| crystal | system | functional | remark | result |
|---|---|---|---|---|
| oxidation of the Si-Si bond in the SiF₃-SiF₃ cluster (a model for silicon) by H₂O₂ in aqueous medium | 3 extra explicit H2O, [etchant] = 1 M, multistep oxidation pathway | ωB97M-V/C-PCM//B3LYP-D4 | this method missed its lab check | G(TS5) − G(separated reactants) for H transfer at 25 °C 24.4 kJ mol⁻¹; free energy of intermediate 5 (adduct) at 25 °C with respect to the separated reactants 13.3 kJ mol⁻¹; Gibbs free energy change ΔG from the free reactants to the 6th intermediate (adduct) at 25 °C 4.6 kJ mol⁻¹; Gibbs energy of the seventh transition state relative to the separated reactants (2 Si-O bonds form, Si-Si breaks, O-O breaks and H transfer, 25 °C) 19.4 kJ/mol; ΔG of the product complex vs. separated reactants (25 °C) -594.8 kJ mol⁻¹ |
| the aqueous cleavage of the Si-O bond of SiF3-OSiH3 (a cluster model of SiO2) by OH⁻ | 6 further explicit waters, etchant at 1 mol/L, associative path | ωB97M-V/C-PCM//B3LYP-D4 | this method missed its lab check | relative free energy ΔG of the Si–O bond-breaking transition state TS5 at 25 °C (separated reactants taken as zero) -35.6 kJ mol⁻¹; ΔG of the product complex vs. separated reactants (25 °C) -64.7 kJ mol⁻¹ |
| the aqueous cleavage of the Ge-O bond of Ge(OH)F2-OSiH3 (a cluster model of SiGe's oxide) by water | 3 further explicit waters, in pure water, associative path | ωB97M-V/C-PCM//B3LYP-D4 | this method missed its lab check | relative free energy ΔG of the Ge–O bond-breaking transition state TS5 at 25 °C (separated reactants taken as zero) 13.0 kJ mol⁻¹; ΔG of the product complex vs. separated reactants (25 °C) 8.8 kJ mol⁻¹ |
| Ge–O bond cleavage in GeF₃-OSiH₃, a cluster model of oxidized SiGe, via acidic hydrolysis with H₃O⁺ in aqueous solution | 1 M etchant, 3 more waters treated explicitly, associative channel | PBE0-D3(BJ)/SMD//B3LYP-D4 | this method missed its lab check | relative free energy ΔG of the Ge–O bond-breaking transition state TS5 at 25 °C (separated reactants taken as zero) 48.7 kJ mol⁻¹; ΔG of the product complex vs. separated reactants (25 °C) 4.9 kJ mol⁻¹ |